Simulation summary

Pt4Pd6LiNi (I4/mmm) by DFT-PBEsol → total magnetic moment per atom 0.15 Bohr magnetons per atom